We ran DFT (PBEsol) on ScZn2 (P-3m1, #164) and found that its resistivity times mean free path, ρλ (along c) is 9.840 10⁻¹⁶ Ω m².

When Al3NiRh2 (P4/mmm, #123) is calculated with DFT (r2SCAN), the resistivity times mean free path, ρλ (along c) is 11.96 10⁻¹⁶ Ω m².

We ran DFT (r2SCAN) on Ag2InNi3 (R-3m, #166) and found that its resistivity times mean free path, ρλ (along c) is 12.94 10⁻¹⁶ Ω m².

We ran DFT (PBEsol) on Mo3IrPt2 (P4/mmm) and found that its resistivity times mean free path, ρλ (along c) is 17.90 10⁻¹⁶ Ω m².

We ran DFT (PBEsol) on AlRh2Ti (P4/mmm, #123) (remark: doubtful) and found that its resistivity times mean free path, ρλ (along c) is 29.87 10⁻¹⁶ Ω m².

When BaAuMg2Si (I4mm) is calculated with DFT (r2SCAN), the resistivity times mean free path, ρλ (along c) is 16.85 10⁻¹⁶ Ω m².

When GeNbPd (P63mc, #186) (lattice fixed to that of HfPdGe) is calculated with DFT (r2SCAN), the resistivity times mean free path, ρλ (along c) is 11.97 10⁻¹⁶ Ω m².

We ran DFT (r2SCAN) on Hf2Mo3Nb (R-3m, #166) and found that its resistivity times mean free path, ρλ (along c) is 14.31 10⁻¹⁶ Ω m².

We ran DFT (r2SCAN) on GeLaSi (P6/mmm, #191) and found that its resistivity times mean free path, ρλ (along c) is 19.22 10⁻¹⁶ Ω m².

We ran DFT (r2SCAN) on AlTi2 (P-62m, #189) and found that its resistivity times mean free path, ρλ (along c) is 19.44 10⁻¹⁶ Ω m².

When HfPdZn4 (P6/mmm) is calculated with DFT (r2SCAN), the resistivity times mean free path, ρλ (along c) is 13.67 10⁻¹⁶ Ω m².

We ran DFT (r2SCAN) on ordered Mg0.5Zn0.5CuGa (P-3m1, #164) and found that its resistivity times mean free path, ρλ (along c) is 8.892 10⁻¹⁶ Ω m².

When Cu2Ga2MgTi (P-3m1, #164) is calculated with DFT (r2SCAN), the resistivity times mean free path, ρλ (along c) is 13.59 10⁻¹⁶ Ω m².

When BaPdZn3 (I4mm, #107) is calculated with DFT (PBEsol), the resistivity times mean free path, ρλ (along c) is 17.95 10⁻¹⁶ Ω m².

We ran DFT (r2SCAN) on CaAg5 (P6/mmm) and found that its resistivity times mean free path, ρλ (along c) is 7.831 10⁻¹⁶ Ω m².

When LaYSbO2 (I4mm) is calculated with DFT (r2SCAN), the resistivity times mean free path, ρλ (along c) is 7467 10⁻¹⁶ Ω m².

When CuLaSb (I41md, #109) is calculated with DFT (r2SCAN), the resistivity times mean free path, ρλ (along c) is 33.03 10⁻¹⁶ Ω m².

We ran DFT (r2SCAN) on RhW4 (I4/m, #87) and found that its resistivity times mean free path, ρλ (along c) is 7.292 10⁻¹⁶ Ω m².

We ran DFT (r2SCAN) on In2PtRh (P4/mmm, #123) and found that its resistivity times mean free path, ρλ (along c) is 7.471 10⁻¹⁶ Ω m².

When Al2Cu3In (P4/mmm, #123) is calculated with DFT (r2SCAN), the resistivity times mean free path, ρλ (along c) is 11.61 10⁻¹⁶ Ω m².

When Nb2Ru (I4/mmm, #139) is calculated with BLYP (remark: doubtful), the resistivity times mean free path, ρλ (along c) is 10.02 10⁻¹⁶ Ω m².

We ran DFT (r2SCAN) on AuBaGaZn2 (I4mm, #107) and found that its resistivity times mean free path, ρλ (along c) is 24.39 10⁻¹⁶ Ω m².

We ran DFT (r2SCAN) on Al3Ni2V (P4/mmm, #123) and found that its resistivity times mean free path, ρλ (along c) is 12.29 10⁻¹⁶ Ω m².

We ran DFT (r2SCAN) on Mg3Y2Zr (P4/mmm) and found that its resistivity times mean free path, ρλ (along c) is 42.44 10⁻¹⁶ Ω m².